La2Ir5B2 (R-3m); r²SCAN; shear modulus: 95 GPa; Young's modulus: 248 GPa
ZrTi2Nb (Pmmn); PBE; shear modulus: 32 GPa; Young's modulus: 88 GPa
Sc3ReAu2 (P-3m1); r²SCAN; shear modulus: 42 GPa; Young's modulus: 113 GPa
ZrPtBe2 (Fm-3m); r²SCAN; shear modulus: 75 GPa; Young's modulus: 196 GPa